{"compound": "TiCl₄ on a fluorinated β-Ga₂O₃(010) slab with 2.9 terminal and 8.7 bridging F per square nanometre", "system": "not dissociated, surface concentration 0.73E14 cm-2", "method": "r²SCAN+rVV10", "remark": "the surface is metastable, as it has a lower form", "min. d(Cl–Ga), adsorbate Cl to surface Ga [Å]": 2.49, "min. d(Ti–F), adsorbate Ti to surface F [Å]": 2.00, "largest Ti-Cl bond length change upon adsorption [Å]": 0.137}
{"compound": "atomic Cl adsorbed on a-InGaZnO₄ with 6.9 OH nm⁻²", "system": "at an adsorbate coverage of 0.86 per square nanometre", "method": "r²SCAN+rVV10", "remark": "one small patch, and a learned potential made the glass; the surface is metastable, as it has a lower form", "min. d(Cl–Ga), adsorbate Cl to surface Ga [Å]": 2.26, "length of the shortest O-H···Cl H-bond, measured from the surface H atom to the acceptor [Å]": 2.53}